revPBE predicts that ordered CuIn0.5Al0.5O2 [P2/m, monoclinic] has a calculated E_gap of 1.12 eV.